- rhombohedral PrY₃H₆ in R3̄m, #166: r2SCANh (remark: 4f moments left out) net magnetization 0.00 μB/atom
- tetragonal Mn₄AlB₅O₁₂Te in I4̄, #82: r2SCAN+U net magnetization 0.00 μB/atom
- LiCr2Re2F15 in C2/c: r2SCAN+U net magnetization 0.00 μB/atom
- WN2 in Fd-3m: DFT-r2SCAN net magnetization 0.00 μB/atom